First-principles data

LAK with a full core hole on r²SCAN geometries gives an O atom (neighbours Zn at 1.92 Å (which has 4 O), Zn at 1.94 Å (4 O), Zn at 2.12 Å (4 O), In at 2.12 Å (5 O)) in amorphous InGaZnO4 (cooled at 3 K/ps) (defect-free, quenched sample 4, 1 eV broadening, energy scale calibrated to ZnO's measured peak) (remark: such values missed their lab check; a learned potential made the glass) a X-ray absorption onset E_onset at the O K edge (0.25 Mb criterion) of 532.20 eV, an absorption-weighted mean photon energy ⟨E⟩ at the O K edge from 528 to 548 eV of 538.66 eV and a photon energy at the only peak of the oxygen K-edge X-ray absorption spectrum of 534.3 eV.